DFT results

- Ni4Ti3Ca3Si4 (space group No. 164): GGA-PBE formation energy from the elements -0.58 eV per atom